Formula & Space group & System & Theory & Result \\
\hline
Si5C3 & P1 & neutral C-site vacancy (site 3 of 3), 32-atom supercell & DFT-LDA & DOS near EF (about ±0.4 eV) 0.133 states/eV per atom \\
InGaNAs & P3m1 & under +2.4% of biaxial strain in the (0001) plane (on the ordered crystal's own axes) & LAK & DOS near EF (about ±0.4 eV) 0.209 states/eV per atom \\
nickel silicide (NiSi) & Pmmn & - & DFT (PBEsol) & DOS near EF (about ±0.4 eV) 0.286 states/eV per atom \\
Si4Ge3C & P-43m & - & SCAN & DOS near EF (about ±0.4 eV) 0.054 states/eV per atom; energy of mixing ΔE_mix (reference states: SiGe and SiC, both in space group F-43m) 278.3 meV per atom \\